We ran transition-state theory on ωB97M-V//r2SCAN+rVV10 on BCl3 adsorbed on germanium (100) surface, 2×1 dimer reconstruction, with one hydrogen atom on each dimer atom (1.28 nm² cell, gas at 10 Pa) (remark: not checked against measurements) and found that its log10 of the equilibrium fractional coverage of the molecular (non-dissociated) precursor state at 250 °C, ignoring its reactions is -10.6. When an isolated Cl⁰–Os⁰ atom pair (lowest electronic state found, classical scattering by the repulsive part of the potential, by centre-of-mass energy) is calculated with scalar-relativistic MP2 (remark: not checked against measurements), the diffusion cross-section Q⁽¹⁾ at E = 100 eV is 4.01 Å² and the diffusion cross-section Q⁽¹⁾ at E = 300 eV is 2.56 Å².